Formula; Case; Functional; Length of the new Sb-In bond in the product [Å]; Length of the new H-P bond in the product [Å]
clean InP(001)-2×4 with mixed dimers; "reaction SbH3(g) → SbH2* + H* (dissociative adsorption; SbH2 goes to the In atom and H to the P atom) at the two atoms of one dimer (bare In and bare P), 2.77 nm² cell"; r²SCAN+rVV10; 2.82; 1.42